Computed values

CrPtF$_{6}$ in P-1, #2, FM state
functional: r²SCAN
remark: doubtful: it includes the strain energy of another functional's geometry
formation energy from the elements: -2.15 eV atom⁻¹

Tl$_{2}$SCl$_{4}$Br$_{2}$ in I4/mmm, #139
functional: GGA-PBEsol
formation energy from the elements: -0.58 eV atom⁻¹

Nb3Cr3C2N4 in P3m1
functional: MS-B86bl
formation energy from the elements: -0.45 eV atom⁻¹

SnSi$_{6}$C$_{7}$ in Imm2, #44
functional: r²SCAN
formation energy from the elements: -0.16 eV atom⁻¹

MgTaOs$_{2}$ in P4/mmm, #123
functional: HSE
formation energy from the elements: -0.25 eV atom⁻¹

Pd$_{3}$Ag$_{6}$Sn$_{2}$Bi in P3m1, #156
functional: r²SCAN
formation energy from the elements: -0.10 eV atom⁻¹

Co$_{4}$Pt$_{5}$Cu in P4/mmm, #123
functional: LDA
formation energy from the elements: -0.07 eV atom⁻¹

In3AlP3As in P3m1
functional: LDA
formation energy from the elements: -0.27 eV atom⁻¹

NiAg$_{6}$ in I4/mmm, #139
functional: r²SCAN
remark: doubtful: the cells may differ in a second way, such as a distortion that only some of them made, so their differences needn't come from the stated change
formation energy from the elements: 0.10 eV atom⁻¹

orthorhombic CaRhSe3 in #63
functional: GGA-PBEsol
formation energy from the elements: -0.94 eV atom⁻¹

ordered Ga$_{0.375}$Al$_{0.625}$P$_{0.125}$As$_{0.875}$ in Pm, #6
functional: GGA-PBEsol
formation energy from the elements: -0.40 eV atom⁻¹

monoclinic C7H4BrNS in P21
functional: MS1
remark: doubtful: it includes the strain energy of another functional's geometry
formation energy from the elements: 0.03 eV atom⁻¹

ordered LaSe$_{0.8}$S$_{0.2}$ in I4/mmm, #139
functional: r2SCAN+D4+SOC
remark: doubtful: it includes the strain energy of another functional's geometry
formation energy from the elements: -2.32 eV atom⁻¹

monoclinic LaCrO4 in C2/c
functional: vdW-DF2
remark: doubtful: it includes the strain energy of another functional's geometry
formation energy from the elements: -3.00 eV atom⁻¹

Au$_{3}$Ni$_{5}$ in I-4m2, #119, FM state
functional: r²SCAN
formation energy from the elements: 0.13 eV atom⁻¹

LiAg$_{2}$InCl$_{6}$ in R3, #146
functional: PET-MAD-S 1.6 (machine-learned potential)
formation energy from the elements: -1.22 eV atom⁻¹

WTaSi$_{4}$C$_{6}$ in P3m1, #156
functional: rSCAN
remark: doubtful: it includes the strain energy of another functional's geometry
formation energy from the elements: -0.01 eV atom⁻¹

Ca$_{3}$HgO in Pm-3m, #221
functional: HSE
formation energy from the elements: -1.38 eV atom⁻¹

PdRuF$_{6}$ in P3, #143
functional: SevenNet-0 (machine-learned potential)
formation energy from the elements: -1.44 eV atom⁻¹

MgCu$_{2}$SiS$_{2}$TeSe in Cc, #9
functional: MS2
remark: doubtful: it includes the strain energy of another functional's geometry
formation energy from the elements: -0.38 eV atom⁻¹

Sn$_{3}$Si$_{4}$C$_{5}$ in P3m1, #156
functional: HSE
remark: doubtful: it includes the strain energy of another functional's geometry
formation energy from the elements: 0.95 eV atom⁻¹

Mg3Hg3Se2Te4 in P3m1
functional: LDA
remark: doubtful: it includes the strain energy of another functional's geometry
formation energy from the elements: -0.57 eV atom⁻¹

Th$_{4}$N$_{2}$As$_{2}$SO in C222, #21
functional: MACE-MPA-0 (machine-learned potential)
formation energy from the elements: -1.78 eV atom⁻¹

TlPbBr$_{3}$ in Pnma, #62
functional: WC
remark: doubtful: it includes the strain energy of another functional's geometry
formation energy from the elements: -1.06 eV atom⁻¹

Al$_{2}$SbBi in R-3m, #166
functional: r²SCAN
formation energy from the elements: 0.12 eV atom⁻¹

GeSi$_{6}$C$_{7}$ in Imm2, #44
functional: r²SCAN
formation energy from the elements: -0.26 eV atom⁻¹

Co$_{2}$NiIn$_{3}$ in I4/mmm, #139, I4/mmm chemical order, 67% hetero-pairs
functional: GGA-PBEsol
formation energy from the elements: 0.02 eV atom⁻¹

ZrV$_{2}$N in Cmmm, #65
functional: PET-OMAD-S (machine-learned potential)
formation energy from the elements: -0.87 eV atom⁻¹

Cu$_{12}$Sn$_{3}$Sb in Fmm2, #42
functional: GGA-PBEsol
formation energy from the elements: -0.01 eV atom⁻¹

Pt$_{3}$AgIn$_{2}$ in P4/mmm, #123
functional: MS2
remark: doubtful: it includes the strain energy of another functional's geometry
formation energy from the elements: -0.31 eV atom⁻¹

Al2Li2SeS3 in P1, P1 order with 58% unlike pairs
functional: GGA-PBEsol
remark: doubtful: it relaxed to a cell whose proportions differ from the given one's by over 8%
formation energy from the elements: -1.15 eV atom⁻¹

CaY$_{3}$Ga$_{8}$ in R3m, #160
functional: PET-OMAD-S (machine-learned potential)
formation energy from the elements: -0.59 eV atom⁻¹